Computed values

| crystal | symmetry | system | theory | remark | result |
|---|---|---|---|---|---|
| KSb (potassium antimonide) | P21/c | V_K, site 4e at 0.24 0.67 0.53 | r²SCAN+rVV10 with HSE06 band edges | further charges may be stable | charge-state transition level (−1/0) referenced to the VBM 0.09 eV; charge-state transition level (−1/0) under the CBM 1.14 eV |
| CuSe7SiTb3 | P63 | Zr_Tb | DD-RSH-CAM | 4f levels left out | charge-state transition level (0/+1) referenced to the VBM 1.68 eV; charge-state transition level (0/+1) under the CBM 0.87 eV; charge-state transition level (−1/0) referenced to the VBM 2.51 eV; charge-state transition level (−1/0) under the CBM 0.04 eV |
| Ga2TeS4 | I4/m | S vacancy | r²SCAN+rVV10 with HSE06 band edges | - | charge-state transition level (0/+2) referenced to the VBM 0.41 eV; charge-state transition level (0/+2) under the CBM 2.18 eV; charge-state transition level (−1/0) referenced to the VBM 0.86 eV; charge-state transition level (−1/0) under the CBM 1.72 eV |
| wurtzite GaN | P63mc | Cd_Ga-Sc_Ga complex | HSE06 | - | charge-state transition level (−1/0) referenced to the VBM 0.45 eV; charge-state transition level (−1/0) under the CBM 2.74 eV |
| Sr2TaN3 (strontium tantalum nitride) | C2/c | V_Sr, site 8f at 0.24 0.2 0.86 | HSE06 | further charges may be stable | charge-state transition level (−2/0) referenced to the VBM 1.10 eV; charge-state transition level (−2/0) under the CBM 2.41 eV |
| Na4MgTeO6 | C2 | Ho at the Na position, site 2b at 0 0.16 0.5 | DD-RSH-CAM | further charges may be stable; 4f levels left out | charge-state transition level (0/+2) referenced to the VBM 5.44 eV; charge-state transition level (0/+2) under the CBM 1.54 eV |
| monoclinic HfO2 | P21/c | N_i-N_i complex | HSE06 | - | charge-state transition level (−2/−1) referenced to the VBM 3.39 eV; charge-state transition level (−2/−1) under the CBM 2.30 eV |
| C3H4BN2Cl3 | P-1 | V_Cl, site 2i at 0.26 0.25 0.94 | HSE06 | - | charge-state transition level (−1/+1) referenced to the VBM 2.90 eV; charge-state transition level (−1/+1) under the CBM 2.79 eV |
| Li2CdSiS4 | Pmn21 | Cd vacancy | r²SCAN with HSE06 band edges | further charges may be stable | charge-state transition level (0/+2) referenced to the VBM 0.86 eV; charge-state transition level (0/+2) under the CBM 3.00 eV; charge-state transition level (−2/−1) referenced to the VBM 1.80 eV; charge-state transition level (−2/−1) under the CBM 2.06 eV |
| ordered Mg0.75Zn0.25O | Cm | Li_Zn | r²SCAN with HSE06 band edges | further charges may be stable | charge-state transition level (−1/0) referenced to the VBM 1.53 eV; charge-state transition level (−1/0) under the CBM 2.79 eV |
| MgCd2ZnTe4 (magnesium cadmium zinc telluride) | I-4 | V_Mg | r²SCAN+rVV10 with HSE06 band edges | further charges may be stable | charge-state transition level (−2/−1) referenced to the VBM 0.81 eV; charge-state transition level (−2/−1) under the CBM 1.33 eV |
| La3NOS2 | C2/m | S_N | HSE06 | - | charge-state transition level (0/+1) referenced to the VBM 2.88 eV; charge-state transition level (0/+1) under the CBM 0.04 eV |